First-principles data

## oxygen vacancy (V_O) in the vicinity of the SiO<sub>2</sub>/Ge(001) interface, 0.4 Å into the Ge from interface 2, at a site bonded to 2 Ge, Fermi level at the VBM of Ge, against O2 molecules
HSE06 results
remark: one site in one model; not checked against measurements
formation energy, charge state 0: 2.70 eV
formation energy, charge state -1: 4.53 eV
formation energy, charge state -2: 5.00 eV

## rutile tin dioxide, Tc<sub>Sn</sub>, charge 0, spin 3/2, about D2h symmetry, nucleus: Sn with 6 O at 2.06 to 2.07 Å, 3.71 Å from the atom with the most spin, mean of 4 alike, the higher in isotropic coupling's size of 2 such
PBEsol on HSE06 geometries results
remark: the isotropic part lacks core polarization
isotropic component of the tin-119 hyperfine tensor: -52.0 MHz
A<sub>dip</sub>(¹¹⁹Sn) (A∥ = A<sub>iso</sub> + 2A_dip): -1.50 MHz

## HfZrO4 [Pc], Ta on Hf's site next to interstitial O, polar orthorhombic phase, Hf and Zr in alternate (001) planes, charge +1, on the O site with 2 Zr at 2.04 to 2.16 Å and 1 Hf at 2.13 Å, atom: Ta with 7 O at 1.94 to 2.18 Å, part of the defect
HSE06 ΔSCF on r2SCAN geometries results
remark: such values missed their lab check, which had only other elements; the frozen core may make Ta's shifts 10 to 20% too large
Ta 4f XPS chemical shift vs. Ta on the Hf site (q = +1): -0.09 eV

## interstitial Cu near the interface of amorphous HfO2 on amorphous In3GaZn2O8, 0.5 Å into the amorphous In3GaZn2O8 from interface 2, bonded to 4 O + 1 Zn at charge +3, bonded to 2 O + 1 Zn at charge +1
HISS results
remark: one site in one model; shallow levels aren't counted; includes a wider rearrangement of the stack
equilibrium trap charge state with E<sub>F</sub> at E<sub>v</sub> of a-In<sub>3</sub>GaZn<sub>2</sub>O<sub>8</sub>: 3 e
charge state of lowest formation energy at the conduction band minimum of amorphous In<sub>3</sub>GaZn<sub>2</sub>O<sub>8</sub>: 1 e

## a Ge dangling bond (backed by three Si) near the interface of SiO2 on relaxed Si0.75Ge0.25(001), 0.5 Å into the Si0.75Ge0.25 from interface 2, total charge 0, reaction: Ge• + NH3 → Ge-NH2 + H
HISS + transition-state theory with a kT/h prefactor results
remark: one path at one site in one model; the bonds that change differ from those named; the released atom ends up bonded, not free; an end point may not be fully relaxed; the products have a lower arrangement; not checked against measurements
zero-point-corrected log10 of the reverse reaction rate in s⁻¹ at 125 °C: 7.9
zero-point-corrected log10 of the reverse reaction rate in s⁻¹ at 400 °C: 10.2

## tantalum nitride [P-62m, #189], Hf<sub>Ta</sub>, energetically preferred site among the inequivalent ones
PBEsol on r2SCAN geometries results
remark: not checked against measurements; may not be converged with the cell's size
Hf impurity formation energy, referenced to bulk Hf and bulk Ta: -1.39 eV

## hydroxylated α-cristobalite SiO<sub>2</sub>(101) (single silanols, 4.9 OH/nm²), C atom (in C5H14OSbSiTe; bonded to 3 H and C) of the adsorbed product of the step O-Sb(OEt)2* + Te(SiMe3)2 → O-Sb(OEt)(Te(SiMe3))* + SiMe3(OEt) (earlier: Sb(OEt)3 binds at O-H and loses OEt as EtOH), adsorbed at an areal density of 0.61/nm²
r2SCAN+rVV10 results
remark: the product may have lower forms
C–H bond length: 1.09 Å
C-C bond distance: 1.51 Å
height along the surface normal, measured from the adsorbate-free slab's topmost heavy atom: 1.5 Å

## amorphous In-Ga-Zn oxide (In:Ga:Zn = 5:1:6), O atom (bonded to 3 In and 1 Zn; 3.67 Å from the defect) at an O vacancy (charge +2; the missing O was bonded to 3 In and 1 Ga; nearest metals In at 2.4 Å, In at 2.5 Å, Ga at 2.6 Å, In at 2.8 Å and Zn at 3.4 Å)
r²SCAN results
remark: not checked against measurements; a learned potential made the glass; without the cell's charged background, about 0.2 eV higher per unit of positive charge; with the core hole its sign may differ
ΔE<sub>B</sub>(O 1s, initial state) with respect to the pristine-film O average: 0.46 eV
O 1s binding energy shift in the initial-state approximation, relative to the same atom without the defect: 0.15 eV